Tetrakis(dimethylamido)hafnium adsorbed on a full inhibitor layer of aniline (bound by aniline → C6H6N* + ½ H2; 3.3 per nm²), less one molecule per cell, on bare Ru(10-10) (0.92 nm² cell) was studied in r2SCAN+rVV10 (remark: crowded by its periodic images; r2SCAN+rVV10's magnetism here may be an artefact), where its smallest separation between an N atom of the molecule and an H atom of an inhibitor equals 2.39 Å, its z(Hf, precursor) − z(top heavy atom, undisturbed layer) equals 3.0 Å and its adsorbate net charge from Bader analysis equals 0.04 e.
(ethylcyclopentadienyl)(pyrrolyl)ruthenium adsorbed on a full inhibitor layer of butanethiol (bound by BuSH → C4H9S* + ½ H2; 5.6 per nm²) on clean TiN(100) surface (1.78 nm² cell) was studied in r2SCAN+rVV10 (remark: its electronic state is in doubt; the reference layer relaxed to a lower form), where its smallest separation between an N atom of the molecule and an H atom of an inhibitor equals 2.61 Å, its z(Ru, precursor) − z(top heavy atom, undisturbed layer) equals 4.0 Å and its adsorbate net charge from Bader analysis equals 0.00 e.
(cyclopentadienyl)tris(dimethylamido)hafnium adsorbed on a full inhibitor layer of thiophene (bound by thiophene → C4H3S* + ½ H2; 4.7 per nm²), less one molecule per cell, on clean Cu(111) (1.48 nm² cell) was studied in r2SCAN+rVV10 (remark: the inhibitors move aside, over an unknown barrier), where its smallest separation between an N atom of the molecule and an H atom of an inhibitor equals 2.47 Å, its z(Hf, precursor) − z(top heavy atom, undisturbed layer) equals 2.2 Å and its adsorbate net charge from Bader analysis equals -0.02 e.